[DFT-PBEsol] AlNb3C2 (No. 194): density = 6.926 g/cm^3, mean distance to the closest neighbouring atom = 2.287 Å, unit cell dimension a = 3.095 Å, lattice parameter c = 19.05 Å, average distance from the Nb site to its first coordination shell = 2.190 Å
[DFT-r2SCAN] AlGa3P3Sb (No. 25): volume = 22.2 Å³ per atom
[DFT-PBE] rutile FeF2 (P42/mnm): density = 4.168 g/cm^3, mean distance to the closest neighbouring atom = 1.997 Å, unit cell dimension a = 4.725 Å, lattice parameter c = 3.349 Å, average distance from the Fe site to its 6 nearest neighbors = 2.097 Å [expt.: density = 4.28 g/cm³ (rutile), a = 4.697, c = 3.309 Å (rutile)]
[DFT-PBEsol] Ba3ZrTi2O9 (Pmm2), +1% uniaxial strain along [001]: electron effective mass = 0.71 m_0
[PET-OMAD-S (machine-learned potential)] BaBiO2Br (I4mm), -2% uniaxial strain along [110]: volume = 21.8 Å³ per atom
[MACE-MPA-0 (machine-learned potential)] NbGaSr3O7 (No. 107) (remark: without LO-TO splitting): highest phonon wavenumber at q = 0 (without LO–TO splitting) = 716 cm^-1
[DFT-PBEsol] Mo2Ta (No. 139): enthalpy of formation = -0.17 eV atom⁻¹
[MACE-MPA-0 (machine-learned potential)] ordered Co2In0.5Ga0.5 (No. 187) (remark: without LO-TO splitting): highest phonon wavenumber at q = 0 (without LO–TO splitting) = 276 cm^-1
[DFT-PBEsol] In (P6/mmm): density = 7.205 g/cm^3, unit cell dimension a = 3.174 Å, lattice parameter c = 3.034 Å [expt.: In (I4/mmm): density = 7.28 g/cm³ (298 K, from structural data)]
[DFT-PBEsol] Ni7Si4 (No. 187): D(E) averaged from about 0.4 eV below to about 0.4 eV above E_F = 0.478 states/eV per atom
[optB88-vdW] elpasolite YLiCs2Cl6: electron effective mass = 1.45 m_0
[DFT (LDA)] Al2NP (No. 160): Voigt–Reuss–Hill shear modulus = 59.51 GPa, VRH-averaged elastic modulus E = 152.3 GPa, second-order elastic constant C11 = 191.2 GPa, second-order elastic constant C12 = 63.31 GPa, second-order elastic constant C13 = 65.89 GPa, second-order elastic constant C33 = 280.5 GPa